Calculated properties

Sn2GeTe3 in Pm
functional: r²SCAN+rVV10
energy separation ΔE to the next valence band: 0.41 eV

intermetallic SrCu2In5 in Immm
functional: r2SCAN
bulk resistivity times mean free path along the axis where the product is largest: 23.2 ×10⁻¹⁶ Ω m²

intermetallic MoFeNi14 in P4/mmm
functional: r2SCAN
volume: 10.9 Å³/atom

intermetallic SrZn2Bi2 in Fmmm
functional: r²SCAN+rVV10
n(Zn 3d) per atom summed over filled states: 10
mean energy of the filled zinc 3d states measured from the Fermi level: -7.67 eV
n(Bi 6s) per atom summed over filled states: 1.9
mean energy of the filled bismuth 6s states measured from the Fermi level: -11.20 eV
n(Bi 6p) per atom summed over filled states: 4.1
mean energy of the filled bismuth 6p states measured from the Fermi level: -2.95 eV

thallium lead bismuth sulfide TlPbBiS3 in P21/m
functional: r²SCAN + spin-orbit coupling
r2SCAN-calculated gap including spin-orbit effects: 0.32 eV

rubidium scandium uranium selenide Rb3ScU2Se6 in C2/m
functional: r²SCAN+rVV10
density-of-states mass of conduction electrons: 0.61 m_0
N_C (300 K): 1.2e+19 per cm³
ΔE to next CB (same spin): 0.36 eV
ΔE from CBM to opposite-spin CBM: 0.30 eV
m_h: 2.3 m_0
m_h* (DOS): 5.7 m_0

ScPSe3 in R-3
functional: r²SCAN+rVV10
reflectance at 450 nm: 33 %
reflectance at 550 nm: 23 %
reflectance at 633 nm: 18 %
reflectance at 650 nm: 17 %

B8O in Pm
functional: r2SCAN
volume: 7.4 Å³/atom